Simulation summary

Formula; System; Theory; Remark; Transition level above valence band of 4H-SiC (0/-1) [eV]
a C dangling bond (backed by three Si) near the interface of SiO2 on the polar faces of 4H-SiC (model 3); 0.9 Å into the 4H-SiC from interface 2, the C face, (000-1), of 4H-SiC against SiO2; TASK; "one site in one model; the same calculation in HSE06 failed its lab check"; 1.38